formula; space group; system; functional; remark; surface energy [J/m^2]
O7V4(2 1 4); P-1, triclinic; -; r²SCAN+U+rVV10; -; 1.31
Ta3MnFe8; P3m1; (10-11) surface; DFT (r2SCAN); -; 2.80
Cd3Se2Te(2 2 -1); Cc, monoclinic; -; r²SCAN+rVV10; -; 0.53
As4Ni3Th3(1 1 0); I-43d, cubic; spin-paired calculation; DFT (r2SCAN); may be polar; 1.64
GeIn2MgN4(2 3 0); Pc, monoclinic; -; r²SCAN+rVV10; may be polar; 1.87
B2MgRh3(21-30); P6/mmm, hexagonal; -; DFT (r2SCAN); -; 1.88
lautite (AsCuS); Pnma, orthorhombic; (3 0 1) slab; DFT (r2SCAN); -; 0.44
ordered Hg0.25Zn0.75Te(1 2 0); Pmn21, orthorhombic; -; r²SCAN+rVV10; -; 0.33
LaPd2Al3; P6/mmm; (11-21) surface; DFT (r2SCAN); -; 1.44
Nb3N; Pnma; (021) surface; DFT (r2SCAN); -; 2.66
Ge2KPt(0 1 0); Cmcm, orthorhombic; -; DFT (r2SCAN); -; 0.34
Nb2Ni3Si; P63/mmc; (20-23) surface; DFT (r2SCAN); -; 2.66
AlTh2(1 0 1); I4/mcm, tetragonal; -; DFT (r2SCAN); -; 1.29
LiYF4; I41/a; (112) surface; DFT (r2SCAN); -; 0.63
MnPt2; I41/amd; (112) surface; DFT (r2SCAN); -; 2.06
CuGeLi2(1 1 0); F-43m, cubic; -; r²SCAN+rVV10; -; 1.12